Computed values

DFT (PBEsol) gives RbK4CuO2S in P4/mmm an electron band mass of 0.62 m_e.

SG4 gives Sr4TiSnO8 in C2/m (remark: doubtful) an electron band mass of 2.19 m_e.

AK13 predicts that AuKCs₃I₂Cl in #6 (remark: doubtful) has an electron band mass of 1.34 m_e.

WC gives Sb₃AsO₄F₄ in #1 an electron band mass of 0.86 m_e.

DFT (LDA) predicts that Cd2GaPN4 in Pmn21 has an electron band mass of 0.24 m_e.

rev-vdW-DF2 gives Au₄H₄Se₃S in #8 an electron band mass of 0.41 m_e.

DFT (r2SCAN) gives SnZn4SSe4 in R3m an electron band mass of 0.92 m_e.

r2SCAN+D3(BJ)-ATM gives sodium gold fluoride (NaAuF₆) in #148 (remark: doubtful) an electron band mass of 2.45 m_e.

DFT (PBEsol) predicts that Zn₃SeTe₂ in #186 has an electron band mass of 0.09 m_e.

HISS predicts that SnCdAg₂Se₃S in #6 has an electron band mass of 0.16 m_e.

DFT (LDA) predicts that SnMg₂SiP₄ in #82 (remark: doubtful) has an electron band mass of 0.60 m_e.

DFT (PBEsol) predicts that Al₂CS in #115 has an electron band mass of 0.26 m_e.

DFT (LDA) gives silver copper aluminum telluride (AgCuAl₂Te₄) in #121 an electron band mass of 0.10 m_e.

DFT (LDA) gives Bi2SO6 in C2/c (remark: doubtful) an electron band mass of 0.56 m_e.

SG4 gives zinc scandium indium oxide (Zn₂ScIn₃O₈) in #166 an electron band mass of 0.23 m_e.

DFT (PBEsol) gives Ir₂Co₂Sb₄TeSe₃ in #1 an electron band mass of 0.42 m_e.

EV93 predicts that lutetium tungsten nitride (LuWN₃) in #6 has an electron band mass of 0.31 m_e.

r2SCAN+D4 gives lithium strontium silver antimonide (LiSr₂AgSb₂) in #187 an electron band mass of 0.31 m_e.

PBEsol+U predicts that Ga₂ZnSeSTe₂ in #1 has an electron band mass of 0.14 m_e.

r2SCAN+SOC gives indium aluminum selenide (InAlSe₃) in #9 an electron band mass of 0.21 m_e.

revTPSS gives tin hafnium oxide (SnHfO₃) in #160 an electron band mass of 0.38 m_e.

r2SCAN+D3(BJ) gives calcium lanthanum tantalum oxide (Ca₂LaTaO₆) in #12 an electron band mass of 0.81 m_e.

HLE16 predicts that Ca₄AsPO in #107 has an electron band mass of 0.42 m_e.

WC gives intermetallic ZrAuGa in #216 an electron band mass of 0.37 m_e.